Simulation summary

[PBEsol] tetragonal AuCuCs₂Cl₂Br₄ [No. 139], -3% uniaxial strain along [100]: energy relative to the unstrained structure = 1.888 meV/atom, axial stress under uniaxial loading (tensile positive) = -0.671 GPa
[r²SCAN] monoclinic NiCo2Se4 [C2/m]: ⟨dNN⟩ (Ni site, 8-fold coordination) = 2.541 Å
[r2SCAN+D3(BJ)] monoclinic Pt₂TiS₂Se₄ [No. 8]: theoretical minimum direct band gap = 0.675 eV
[LDA] tetragonal manganese chromium silicide (Mn₂CrSi) [No. 139] (remark: doubtful; without LO-TO splitting): highest Γ-point phonon frequency = 399 cm-1
[PBEsol+DMFT] TaNbCo4 [P-3m1]: largest long-lived d-shell local moment in the paramagnetic state = 0.389 μ_B, instantaneous d-shell moment (maximum over sites) = 1.764 μ_B, mass enhancement m*/m = 1.470
[r²SCAN] tetragonal Ag-Ni-Au compound Ag₂NiAu [No. 123], at 1.5 GPa: volume strain εV = -1.072 %
[PET-OMAD-S (machine-learned potential)] monoclinic AlAgSiS₄ [No. 5]: bulk modulus B = 41 GPa
[r2SCAN+D3(BJ)] triclinic C₆H₁₁NSe₅ [No. 1]: bulk modulus B = 12 GPa